formula	space group	system	functional	result	measured
trigonal Fe₃PdPtNi	P3m1, #156	-	MACE-MPA-0 (machine-learned potential)	lowest ω_opt(Γ) (< 0 if imaginary) 83.23 cm^-1	-
trigonal In₂SeS	P3m1, #156	-	PBE+D3(BJ)	lowest ω_opt(Γ) (< 0 if imaginary) 20.89 cm^-1	-
alpha-KHF2	I4/mcm	-	GGA-PBE	lowest ω_opt(Γ) (< 0 if imaginary) 102.2 cm^-1; mean clamped-ion dielectric constant 1.874; n_avg (long-wavelength limit, mean over directions) 1.369; optical birefringence (extraordinary minus ordinary) -0.025	refractive index = 1.327 (at 589 nm, least principal value)
orthorhombic Sn₂GeSi	Pmm2, #25	(001) plane strained biaxially by -1%	GGA-PBE	lowest ω_opt(Γ) (< 0 if imaginary) 56.66 cm^-1	-